rhombohedral Cu2RhBa (No. 166) / DFT-r2SCAN / phonon-limited resistivity at 300 K: 15.5 μΩ cm
orthorhombic Zr3B4 (No. 71) / SG4 / volume: 11.8 Å³/atom
cubic AlIr2Si (No. 225) / SevenNet-l3i5 (machine-learned potential) (remark: doubtful: the cell is unstable against strain in DFT) / elastic constant C11: 201.7 GPa / elastic constant C12: 247.7 GPa / elastic constant C44: 15.34 GPa
trigonal AlGa5P4As2 (No. 156), uniaxially strained by -2% along [11-20] / M06-SX / computed smallest direct gap: 1.753 eV
trigonal Ti2Zr3VN6 (No. 164) / DFT-PBEsol / elastic constant C33: 468.8 GPa / elastic constant C44: 205.6 GPa / Poisson's ratio (Hill average): 0.249 / longitudinal speed of sound in a polycrystal: 8.677 km/s / transverse speed of sound in a polycrystal: 5.013 km/s / elastic Debye temperature: 759.0 K
Ta3NbCo4Si4 (P-43m) / GAM (remark: doubtful) / hole mass (harmonic mean over directions): 0.676 m_e
rhombohedral PbGe3 (No. 166) / PBEsol+SOC / density of states within about 0.2 eV of the Fermi level: 0.135 states/eV per atom
tetragonal CdPd2Pt (No. 123) / DFT-HSE06 / computed band gap: 0.00 eV
AuAgCu (I4mm) / PET-OMAD-S (machine-learned potential) / lowest optical phonon at the zone centre (negative if imaginary): 87.29 cm⁻¹
tetragonal Cu3AuSc4 (No. 123) / PET-MAD-S 1.6 (machine-learned potential) / bulk modulus: 86 GPa
tetragonal Zn3La2Sc (No. 123) / DFT-PBEsol / lowest optical phonon at the zone centre (negative if imaginary): 65.71 cm⁻¹
CdAg (I41/amd) / DFT-PBEsol / computed band gap: 0.00 eV; vs expt.: CdAg (Pm-3m): band gap 0 eV (metallic, no gap)